Compound; Case; Theory; Remark; Result
bare W(110) slab; "reaction [C5H4N]* + Hf(NEtMe)4 → NEtMe* + [C5H4N]Hf(NEtMe)3* (Hf(NEtMe)4 = tetrakis(ethylmethylamido)hafnium) at a full inhibitor layer of pyridine (bound by pyridine → C5H4N* + ½ H2; 4.7 per nm²), less one molecule per cell,, A = 1.48 nm² per cell"; optB88-vdW//r²SCAN+rVV10; "not checked against measurements; from a constrained structure, not a true saddle"; "transition-state level, with the zero of energy at the separated reactants 1.95 eV; activation energy E_a referenced to the adsorbed state 3.10 eV"
amorphous HfO2 with 6.7 OH/nm²; "reaction [C2H3O2]* + Hf(OtBu)4 → OtBu* + [C2H3O2]Hf(OtBu)3* (Hf(OtBu)4 = tetrakis(tert-butoxo)hafnium) at a full inhibitor layer of acetic acid (bound by AcOH + OH* → C2H3O2* + H2O; 6.7 per nm²), less one molecule per cell,, A = 1.19 nm² per cell"; r²SCAN+rVV10; "not checked against measurements; from a constrained structure, not a true saddle; one patch of a glass that a learned potential made; other bonds change too"; transition-state level, with the zero of energy at the separated reactants 0.58 eV
amorphous phase of Si2N2O; reaction Si-N + NH3 → Si-NH2 + H-N of one molecule with one Si-N bond, average of 3 typical bonds; r²SCAN on r²SCAN+rVV10 geometries; "barely checked against measurements; a learned potential made the glass; probably about 0.2 eV too low, to judge by coupled cluster on molecules; at some sites the attacked bond doesn't fully break; at some sites a higher saddle may lie on the way"; transition-state energy relative to the gas-phase molecule and pristine glass 3.04 eV
a-Si3N4 with 4.3 NH2/nm² and 4.3 NH/nm²; "reaction N-H* + Ru(tmm)(CO)3 → N-Ru(CO)3(tmm·H)* (Ru(tmm)(CO)3 = tricarbonyl(trimethylenemethane)ruthenium) at a full inhibitor layer of benzenethiol (bound by PhSH + NH2* → C6H5S* + NH3; 3.4 per nm²), less one molecule per cell,, A = 1.16 nm² per cell"; ωB97M-V//r²SCAN+rVV10; "not checked against measurements; its edge-sharing tetrahedra may be unusually reactive; one patch of a glass that a learned potential made; the slab has a lower form"; "transition-state level, with the zero of energy at the separated reactants 1.06 eV; activation energy E_a referenced to the adsorbed state 1.67 eV; change in transition-state energy due to the inhibitor (inhibited − uninhibited, most favorable site on each) 0.51 eV; adsorbed-product state energy with respect to the isolated reactants 0.03 eV"
SiBCN glass (H atomic fraction 8%, model stoichiometry Si28B24N54C8H10); reaction Si-N + HF → Si-F + H-N of one molecule with one Si-N bond, cleavage of one 1.8 Å bond selected for a low-lying TS, attacked Si coordinated to 3 N and 1 C, departing N to 3 Si at 100° and 107° relative to the cleaved bond; rev-vdW-DF2 on r²SCAN+rVV10 geometries; "barely checked against measurements; the glass is a bond-switching model; this glass's gap and easiest reactions may be those of defects; probably about 0.2 eV too low, to judge by coupled cluster on molecules; the attacked bond doesn't fully break"; "transition-state energy relative to the gas-phase molecule and pristine glass -0.29 eV; activation barrier ΔE‡ referenced to the molecule's most stable precursor state at the bond 0.55 eV"
amorphous SiO2 with 4.1 OH per nm²; "reaction O-H* + HfCl4 → O-HfCl3* + HCl at a full inhibitor layer of butylphosphonic acid (bound by BuPO3H2 + OH* → PC4H10O3* + H2O; 3.4 per nm²), 1.45 nm² cell"; HSE06-D3(BJ)//r²SCAN+rVV10; "not checked against measurements; an unconfirmed saddle; one patch of a glass that a learned potential made; the slab has a lower form"; "transition-state level, with the zero of energy at the separated reactants 0.54 eV; activation energy E_a referenced to the adsorbed state 2.56 eV; change in transition-state energy due to the inhibitor (inhibited − uninhibited, most favorable site on each) 1.27 eV"
porous OSG low-k dielectric (SiCOH) with Si:CH3 = 3:2 (represented by Si27C18O45H54); reaction Si-CH3 + HF → Si-F + CH4 of one molecule with one Si-CH3 bond, lowest of all such bonds tested; rev-vdW-DF2 on r²SCAN+rVV10 geometries; "barely checked against measurements; the glass is a bond-switching model; probably about 0.2 eV too low, to judge by coupled cluster on molecules"; transition-state energy relative to the gas-phase molecule and pristine glass 1.27 eV
bare Mo(110) slab; "reaction Ru(tmm)(CO)3 → Ru(tmm)(CO)2* + CO* (Ru(tmm)(CO)3 = tricarbonyl(trimethylenemethane)ruthenium) at a full inhibitor layer of butanethiol (bound by BuSH → C4H9S* + ½ H2; 5.9 per nm²), A = 1.54 nm² per cell"; optB88-vdW//r²SCAN+rVV10; "not checked against measurements; from a constrained structure, not a true saddle; the inhibitors move aside, over an unknown barrier"; "transition-state level, with the zero of energy at the separated reactants 3.45 eV; activation energy E_a referenced to the adsorbed state 3.93 eV; change in transition-state energy due to the inhibitor (inhibited − uninhibited, most favorable site on each) 7.95 eV"
mono-Cl-terminated Si(111), one Cl per top-layer Si; "etch step Cl(g) → Cl (on the site's own Si), with the surface's Si-Si and Si-Si (the named bond) parted (the first reaction of Cl• near the Si-Si back bond of (*Si)2SiCl2; once the site has reacted with 1 Cl2), surface area of 1.15 nm² per cell"; RPBE//r²SCAN+rVV10; "r2SCAN+rVV10 missed its lab check on barriers; an adsorbed atom starts beneath the surface; another bond may react more easily; includes the strain of a crowded layer; semilocal DFT tends to lower or remove radicals' barriers; without the halogen atom's spin-orbit coupling"; relative energy of the transition state, with the separated reactants as zero 0.33 eV
hydrogen-free a-SiOC containing 9 at.% carbon (Si42C10O64 cell); reaction Si-C + H2 → Si-H + H-C of one molecule with one Si-C bond, at one 2.05 Å Si–C bond selected for a low transition-state energy, attacked Si coordinated by 2 O and 2 C, leaving C by 4 Si at 100°, 101° and 113° to that bond; r²SCAN+rVV10; "barely checked against measurements; the glass is a bond-switching model; other bonds change too; probably about 0.2 eV too low, to judge by coupled cluster on molecules"; "transition-state energy relative to the gas-phase molecule and pristine glass 1.45 eV; activation barrier ΔE‡ referenced to the molecule's most stable precursor state at the bond 1.56 eV"
bare Ru(0001); "reaction Ru(EtCp)2 → C14H17Ru* + H* (by C-H scission; Ru(EtCp)2 = bis(ethylcyclopentadienyl)ruthenium) at a full inhibitor layer of HCOOH (bound by HCOOH → CHO2* + ½ H2; 7.6 per nm²), less one molecule per cell,, 1.57 nm² cell"; optB88-vdW//r²SCAN+rVV10; "not checked against measurements; an unconfirmed saddle"; "transition-state level, with the zero of energy at the separated reactants 0.75 eV; activation energy E_a referenced to the adsorbed state 1.75 eV; change in transition-state energy due to the inhibitor (inhibited − uninhibited, most favorable site on each) 2.42 eV"
amorphous Ta2O5 with 4.7 OH/nm²; "reaction O-H* + Ru(EtCp)2 → O-Ru(EtCp)* + EtCpH (Ru(EtCp)2 = bis(ethylcyclopentadienyl)ruthenium) at a full inhibitor layer of aniline (bound by aniline + OH* → C6H6N* + H2O; 3.9 per nm²), less one molecule per cell,, A = 1.27 nm² per cell"; rev-vdW-DF2//r²SCAN+rVV10; "not checked against measurements; from a constrained structure, not a true saddle; one patch of a glass that a learned potential made; the slab has a lower form"; "transition-state level, with the zero of energy at the separated reactants 0.45 eV; change in transition-state energy due to the inhibitor (inhibited − uninhibited, most favorable site on each) 0.17 eV"